Computed values

Calculations on CaLuAgS3 in C2/m with DFT (r2SCAN) yield a calculated least direct gap of 1.08 eV.

With hybrid DFT (HSE06), we obtain for C6H2Ag2N2O4 in P43 a calculated least direct gap of 2.82 eV and a calculated band gap with spin-orbit coupling of 2.79 eV.

With hybrid DFT (HSE06), we obtain for C10H14B2CdCl4N2O4 in P-1 a calculated least direct gap of 3.70 eV and a calculated band gap with spin-orbit coupling of 3.58 eV.

Calculations on Ra2FeWO6 in I4/mmm with hybrid DFT (HSE06) yield a calculated least direct gap of 2.37 eV and a calculated band gap with spin-orbit coupling of 2.35 eV.

Calculations on C2H6ClN5O4 in P-1 with hybrid DFT (HSE06) yield a calculated least direct gap of 5.76 eV and a calculated band gap with spin-orbit coupling of 5.69 eV.

Calculations on K2AsHF6 in P1 with hybrid DFT (HSE06) yield a calculated least direct gap of 6.55 eV and a calculated band gap with spin-orbit coupling of 6.49 eV.

With hybrid DFT (HSE06), we obtain for C3H8Cl5N2NaO2Os in P-1 a calculated least direct gap of 1.76 eV.

Calculations on Nd3Si2O8Cl in C2/c with hybrid DFT (HSE06) (remark: 4f levels left out) yield a calculated least direct gap of 6.85 eV.

With DFT (r2SCAN), we obtain for InTiSbO6 in P-31c a calculated least direct gap of 3.26 eV and a calculated band gap with spin-orbit coupling of 3.20 eV.

Calculations on KMn4(PO4)3 in Pnma with hybrid DFT (HSE06) yield a calculated least direct gap of 4.57 eV.

With hybrid DFT (HSE06), we obtain for Ba5V3O12F in P63/m a calculated least direct gap of 5.71 eV and a calculated band gap with spin-orbit coupling of 5.69 eV.

Calculations on K2Lu(CO3)(PO4) in P21/m with hybrid DFT (HSE06) yield a calculated least direct gap of 6.30 eV and a calculated band gap with spin-orbit coupling of 6.21 eV.

With hybrid DFT (HSE06), we obtain for Rb2GaVF6 in R-3m a calculated least direct gap of 3.67 eV.

With DFT (r2SCAN), we obtain for Li3Tb2ErSe6 in C2/m (remark: 4f levels left out) a calculated least direct gap of 2.51 eV.

Calculations on wurtzite CdO in P63mc with hybrid DFT (HSE06) yield a calculated least direct gap of 1.11 eV, a calculated band gap with spin-orbit coupling of 1.09 eV and a calculated least direct gap with spin-orbit coupling of 1.09 eV. Experiment gives CdO (Fm-3m) an optical gap of 2.1 eV (mostly optical values, may exceed electronic gap). Experiment gives CdO (rock salt, Fm-3m) a smallest direct gap of 2.3 eV.

Calculations on CsLiFeS2 in Cmme with hybrid DFT (HSE06) yield a calculated least direct gap of 2.14 eV.

Calculations on Mg2NiCl6 in C2/m with hybrid DFT (HSE06) yield a calculated least direct gap of 4.54 eV.

Calculations on C13SbN2H11Br2 in Cm with hybrid DFT (HSE06) yield a calculated least direct gap of 2.98 eV, a calculated band gap with spin-orbit coupling of 2.85 eV and a calculated least direct gap with spin-orbit coupling of 2.95 eV.

Calculations on KCe(CO3)2 in C2/c with hybrid DFT (HSE06) yield a calculated least direct gap of 4.42 eV.

With r2SCAN+U+rVV10, we obtain for Cs2MnGeBr6 in Fm-3m a calculated least direct gap of 2.39 eV.

Calculations on (C2H10N2)Br2 in C2/m with hybrid DFT (HSE06) yield a calculated least direct gap of 5.97 eV and a calculated band gap with spin-orbit coupling of 5.81 eV.

Calculations on Bi3HfNbO9 in P21 with hybrid DFT (HSE06) yield a calculated least direct gap of 4.31 eV, a calculated band gap with spin-orbit coupling of 3.73 eV and a calculated least direct gap with spin-orbit coupling of 3.94 eV.

With hybrid DFT (HSE06), we obtain for C14H14O5 in P-1 a calculated least direct gap of 2.85 eV and a calculated band gap with spin-orbit coupling of 2.85 eV.

Calculations on CsSnBi in P63mc with hybrid DFT (HSE06) yield a calculated least direct gap of 0.32 eV, a calculated band gap with spin-orbit coupling of 0.15 eV and a calculated least direct gap with spin-orbit coupling of 0.19 eV.

With hybrid DFT (HSE06), we obtain for KPb2CuF8 in P-1 a calculated least direct gap of 1.31 eV, a calculated band gap with spin-orbit coupling of 1.31 eV and a calculated least direct gap with spin-orbit coupling of 1.33 eV.

With hybrid DFT (HSE06), we obtain for RuPS in P21/c a calculated least direct gap of 1.82 eV and a calculated band gap with spin-orbit coupling of 1.23 eV.

With hybrid DFT (HSE06), we obtain for K3LaNd2Te6 in C2/m (remark: 4f levels left out) a calculated least direct gap of 2.48 eV, a calculated band gap with spin-orbit coupling of 1.70 eV and a calculated least direct gap with spin-orbit coupling of 2.36 eV.

Calculations on KIn2PuI6 in R3 with hybrid DFT (HSE06) yield a calculated least direct gap of 2.00 eV.

With hybrid DFT (HSE06), we obtain for C11H12N2O2 in P21 a calculated least direct gap of 4.62 eV and a calculated band gap with spin-orbit coupling of 4.61 eV.

With hybrid DFT (HSE06), we obtain for Tc2Cl8F in C2/m a calculated least direct gap of 0.39 eV.

Calculations on NaIn2AlCl6 in P-3m1 with hybrid DFT (HSE06) yield a calculated least direct gap of 4.54 eV and a calculated band gap with spin-orbit coupling of 4.51 eV.

Calculations on C16H28Co2N2O22P4 in P-1 with hybrid DFT (HSE06) yield a calculated least direct gap of 3.47 eV.